DFT results

| Compound | Symmetry | Theory | Remark | Result |
|---|---|---|---|---|
| Mg4YCa | F-43m | r²SCAN | - | nearest neighbours (Mg–Mg) 3.04 Å; nearest neighbours (Y–Mg) 3.58 Å; nearest neighbours (Ca–Mg) 3.59 Å |
| SrRb4Br6 | R-3c | r2SCAN+rVV10 shifted to the HSE06 gap | - | refractive index at 589 nm (across c) 1.68; refractive index at 589 nm (along c) 1.69 |
| C20H22N2O10S2Zn | C2/m | r2SCAN+rVV10 | - | nearest neighbours (H–O) 0.98 Å; nearest neighbours (H–C) 1.08 Å; nearest neighbours (N–C) 1.34 Å; nearest neighbours (C–C) 1.37 Å; nearest neighbours (O–S) 1.46 Å; nearest neighbours (N–Zn) 2.09 Å |
| Y2SiI2 | P-3m1 | r2SCAN+rVV10 | - | quadrupole coupling size (I) 27.6 MHz; highest NQR line (I) 8.29 MHz |
| NaZrO(PO4) | C2/c | r²SCAN | - | hole mass (along c) 0.30 m_e |
| Pt6Sr2SiAs | R-3m | r²SCAN | - | electrons per atom (filled shells, Pt 5d) 9.1; band centre from the Fermi level (filled shells, Pt 5d) -3.33 eV; electrons per atom (filled shells, Si 3p) 2.9; band centre from the Fermi level (filled shells, Si 3p) -4.54 eV; electrons per atom (filled shells, As 4s) 1.5; band centre from the Fermi level (filled shells, As 4s) -13.02 eV |
| Au3Ag4Mn | C2/m | r²SCAN | - | largest spin moment within a sphere 4.32 μB |
| NpY2K2S6 | C2/m | r2SCAN+rVV10 | - | electrons per atom (filled shells, K 3p) 6.0; band centre from the valence band top (filled shells, K 3p) -13.07 eV; electrons per atom (filled shells, Y 4d) 1.7; electrons per atom (filled shells, Np 6d) 2.3; electrons per atom (filled shells, Np 5f) 3.9; band centre from the valence band top (filled shells, Np 5f) -0.52 eV |
| YAsS | Pnma | r²SCAN | - | mean Bader basin volume (Y) 14.3 Å³; mean Bader basin volume (As) 22.8 Å³; mean Bader basin volume (S) 25.4 Å³ |
| Sn3GaPd4Ca2 | P-4m2 | r²SCAN | - | elastic constant (C11) 104 GPa; elastic constant (C12) 59.4 GPa; elastic constant (C13) 90.0 GPa; elastic constant (C33) 116 GPa; elastic constant (C44) 19.7 GPa; elastic constant (C66) 17.9 GPa |
| NiCo3Zr2 | R-3m | r²SCAN | - | states at the Fermi level 0.86 per eV per atom |
| LiTiSnP3O12 | R3c | r²SCAN | - | electrons per atom (filled shells, P 3p) 1.0; band centre from the valence band top (filled shells, P 3p) -5.28 eV; electrons per atom (filled shells, O 2p) 5.0; band centre from the valence band top (filled shells, O 2p) -2.96 eV |
| Cu3VSe4 | P-43m | r²SCAN | - | mean Bader charge (Cu) 0.39 e; mean Bader charge (V) 1.36 e; mean Bader charge (Se) -0.63 e |
| Al3Ga2Ti3 | Pmmm | r²SCAN | - | unscreened plasma energy of free electrons 3.95 eV; least unscreened plasma energy over polarisations 3.48 eV; lowest plasmon 16.41 eV; sunlight absorbed by an opaque piece 45 %; daylight through a 10 nm film 23 %; width of hyperbolic range 0.00 eV |
| Bi2Au2Sb | R-3m | r2SCAN+rVV10 | metallic, and in good metals electrons carry most of the heat | bulk over shear modulus 4.72; longitudinal sound speed 2.93 km/s; transverse sound speed 1.19 km/s; mean sound speed 1.35 km/s; Debye temperature 136 K; minimum lattice thermal conductivity 0.34 W/(m K) |
| La2CoAgC | P4/mmm | r2SCAN with spin–orbit coupling | - | orbital moments (spins along c, Co) 0.066 μB; orbital moments (spins along a, Co) 0.049 μB |